crystal & case & theory & remark & classical hole capture barrier at charge -3 from the configuration coordinate diagram [eV] & Marcus barrier height for hole trapping at the defect with charge -3 [eV] \\
\hline
baddeleyite-type hafnium dioxide & Na-on-Hf substitution, net spin moment: 1 μB for charge -2, 0 μB for charge -3 & HSE06 & one charge is never the lowest (negative U); the host also self-traps holes; from an extrapolated curve; such barriers missed their lab check, and real ones can be far lower & 0.00 & 0.00 \\